Calculated properties

Formula, Space group, Method, Volume per atom [Å3/atom]
Li1 Nd1 O8 W2, "I-4, tetragonal", r2SCAN, 13.0